Calculated properties

Formula; Space group; Method; Result
wurtzite-stannite CdCu2GeS4; Pmn2_1, no. 31; r²SCAN+rVV10; "G 29 GPa; Young's modulus (Y) 78 GPa"
RhSr2; P-3m1, no. 164; r2SCAN; mean atomic volume 38.1 Å^3/atom